First-principles data

* KNbO3–CaSnO3 heterointerface, coherently strained to (001)-oriented KNbO3: a dielectric-dependent hybrid + SOC (remark: this method failed a lab check: barrier for electrons) electron barrier from the first layer into the second 1.098 eV
* Cd0.3125Zn0.6875Se–Zn0.5625Hg0.4375S heterointerface, coherently strained to (001)-oriented GaAs: HSE06 + SOC electron barrier from the first layer into the second -0.570 eV, hole barrier from the first layer into the second 0.395 eV, calculated first layer's gap 1.890 eV, calculated second layer's gap 1.714 eV
* InP0.75As0.25–InAs heterointerface, coherently strained to (001)-oriented GaSb: HSE06 + SOC electron barrier from the first layer into the second -0.350 eV, hole barrier from the first layer into the second -0.156 eV, calculated first layer's gap 0.769 eV, calculated second layer's gap 0.263 eV
* Al0.375Ga0.625As0.4375Sb0.5625–In0.375Ga0.625As0.375Sb0.625 heterointerface, coherently strained to (001)-oriented InP0.8125Sb0.1875: HSE06 + SOC electron barrier from the first layer into the second -0.437 eV, hole barrier from the first layer into the second -0.262 eV, calculated first layer's gap 1.034 eV, calculated second layer's gap 0.336 eV
* In0.0625Al0.125Ga0.8125N–Al0.8125In0.1875N heterointerface, coherently strained to (0001)-oriented GaN: HSE06 + SOC electron barrier from the first layer into the second 0.357 eV, calculated first layer's gap 3.163 eV, calculated second layer's gap 3.668 eV
* BaTi0.75Zr0.25O3–YLu0.5Sc0.5O3 heterointerface, coherently strained to (001)-oriented BaTi0.75Zr0.25O3: a dielectric-dependent hybrid + SOC (remark: this method failed a lab check: barrier for electrons) electron barrier from the first layer into the second 3.622 eV
* La0.5Y0.5ScO3/KTaO3 on KTaO3(001): a dielectric-dependent hybrid + SOC (remark: this method failed a lab check: barrier for electrons) electron barrier from the first layer into the second -2.585 eV
* LaSc0.25Ga0.75O3–LaSc0.75Al0.25O3 heterointerface, coherently strained to (001)-oriented LaSc0.25Ga0.75O3: a dielectric-dependent hybrid + SOC (remark: this method failed a lab check: barrier for electrons) electron barrier from the first layer into the second -0.091 eV
* InP0.6875As0.3125–AlSb0.75P0.25 heterointerface, coherently strained to (110)-oriented GaSb: HSE06 + SOC electron barrier from the first layer into the second 1.019 eV, hole barrier from the first layer into the second -0.313 eV, calculated first layer's gap 0.606 eV, calculated second layer's gap 1.313 eV
* Al0.5In0.5As–Al0.3125In0.6875As heterointerface, coherently strained to (001)-oriented InP: HSE06 + SOC electron barrier from the first layer into the second -0.258 eV, hole barrier from the first layer into the second -0.168 eV, calculated first layer's gap 1.429 eV, calculated second layer's gap 1.003 eV
* Zn0.4375Mg0.5625S0.875Se0.125/Ge on Ge(110): HSE06 + SOC (remark: this method failed a lab check: barrier for electrons) electron barrier from the first layer into the second -0.216 eV
* ZnO–Zn0.75Cd0.25O heterointerface, coherently strained to (10−10)-oriented Cd0.125Zn0.875O: HSE06 + SOC electron barrier from the first layer into the second -0.473 eV, calculated first layer's gap 2.401 eV, calculated second layer's gap 1.921 eV